Simulation summary

Task: estimate the DFT (PBEsol) result for CaAg2In in Fm-3m (at 1.5 GPa).
Answer: electronic DOS in a window of about ±0.2 eV centered on the Fermi energy 0.427 states/eV per atom and average vF 8.094 10⁵ m/s